First-principles data

SrLaNO in R3m
functional: r2SCAN+D3(BJ)
ε_s: 37

InCdGaF6 in P312, +1.2% biaxial strain in the (0001) plane
functional: DFT-PBEsol
ε_s: 11

SrNiSeO6 in P312
functional: DFT (LDA)
remark: doubtful
ε_s: 11

CdSiF6 in Fm-3m
functional: DFT-PBEsol
ε_s: 5

K3SbTe3 in R3m
functional: DFT-r2SCAN
remark: doubtful
ε_s: 9

Cd3ZnP8 in P1
functional: DFT-PBEsol
ε_s: 12

ScLu2Li3Se6 in P-31m
functional: DFT-PBEsol
ε_s: 20

RhAgRb2F6 in Fm-3m
functional: DFT-r2SCAN
ε_s: 7